the gas-phase dissociation Hf(NMe2)(OH)2 → Hf(NMe2)(OH) + OH by r2SCAN-D4//ωB97X-D3(BJ) (remark: not checked against measurements) → BDE(0 K) 5.85 eV